Simulation summary

When MgZr6Zn23 in Fm-3m is calculated with r2SCAN meta-GGA, the mean atoms-in-molecules (AIM) charge on Mg is 1.55 e, the mean atoms-in-molecules (AIM) charge on Zr is 1.39 e and the mean atoms-in-molecules (AIM) charge on Zn is -0.43 e.
When Cl6 Er1 Li1 Rb2 in Fm-3m is calculated with r2SCAN+rVV10, the mean atoms-in-molecules (AIM) charge on Rb is 0.89 e, the mean atoms-in-molecules (AIM) charge on Li is 0.91 e, the mean atoms-in-molecules (AIM) charge on Er is 2.11 e and the mean atoms-in-molecules (AIM) charge on Cl is -0.80 e.
When Al5 Pt3 Sr2 in Cmc21 is calculated with r2SCAN meta-GGA, the mean atoms-in-molecules (AIM) charge on Sr is 1.30 e, the mean atoms-in-molecules (AIM) charge on Pt is -3.23 e and the mean atoms-in-molecules (AIM) charge on Al is 1.42 e.
When Al10 Pd2 Sr1 in Cmcm is calculated with r2SCAN meta-GGA, the mean atoms-in-molecules (AIM) charge on Sr is 1.24 e, the mean atoms-in-molecules (AIM) charge on Pd is -2.81 e and the mean atoms-in-molecules (AIM) charge on Al is 0.44 e.
We ran r2SCAN meta-GGA on Ag2SiAs2 in I-42d and found that its mean atoms-in-molecules (AIM) charge on Ag is 0.17 e, its mean atoms-in-molecules (AIM) charge on Si is 1.38 e and its mean atoms-in-molecules (AIM) charge on As is -0.86 e.
We ran r2SCAN+rVV10 on Sb1 Se4 Ti1 in C2/m and found that its mean atoms-in-molecules (AIM) charge on Ti is 1.73 e, its mean atoms-in-molecules (AIM) charge on Sb is 1.16 e and its mean atoms-in-molecules (AIM) charge on Se is -0.72 e.
When Ag4 Ca3 Mg4 in Immm is calculated with r2SCAN meta-GGA, the mean atoms-in-molecules (AIM) charge on Ca is 1.36 e, the mean atoms-in-molecules (AIM) charge on Mg is 1.26 e and the mean atoms-in-molecules (AIM) charge on Ag is -2.28 e.
When KMgNpCl6 in P-31c is calculated with r2SCAN+U, the mean atoms-in-molecules (AIM) charge on K is 0.89 e, the mean atoms-in-molecules (AIM) charge on Mg is 1.75 e, the mean atoms-in-molecules (AIM) charge on Np is 2.12 e and the mean atoms-in-molecules (AIM) charge on Cl is -0.79 e.
We ran r2SCAN+rVV10 on C10H12CdN10O4S2 in P21/c and found that its mean atoms-in-molecules (AIM) charge on Cd is 1.29 e, its mean atoms-in-molecules (AIM) charge on C is 0.73 e, its mean atoms-in-molecules (AIM) charge on O is -1.25 e, its mean atoms-in-molecules (AIM) charge on N is -0.65 e, its mean atoms-in-molecules (AIM) charge on H is 0.21 e and its mean atoms-in-molecules (AIM) charge on S is 0.17 e.
When Br6 Ca1 Mn1 Na1 in P312 is calculated with r2SCAN+U+rVV10, the mean atoms-in-molecules (AIM) charge on Na is 0.88 e, the mean atoms-in-molecules (AIM) charge on Ca is 1.55 e, the mean atoms-in-molecules (AIM) charge on Mn is 1.43 e and the mean atoms-in-molecules (AIM) charge on Br is -0.64 e.
When Al2 Ba3 Bi4 in C2/c is calculated with r2SCAN+rVV10, the mean atoms-in-molecules (AIM) charge on Ba is 1.31 e, the mean atoms-in-molecules (AIM) charge on Al is 1.34 e and the mean atoms-in-molecules (AIM) charge on Bi is -1.65 e.
When In4 Rh5 Zr1 in P4/mmm is calculated with r2SCAN meta-GGA, the mean atoms-in-molecules (AIM) charge on Zr is 1.68 e, the mean atoms-in-molecules (AIM) charge on Rh is -0.85 e and the mean atoms-in-molecules (AIM) charge on In is 0.64 e.